Calculated properties

[MACE-MPA-0 (machine-learned potential)] NiCuAl3 (P3m1), Fe substituting for Ni (site 3 of 3), 1 in 9: substitution energy = 0.52 eV
[MACE-MPA-0 (machine-learned potential)] Ga3AsSb2 (Imm2), (010) surface, 12.9 Å film: surface energy = 0.41 J/m²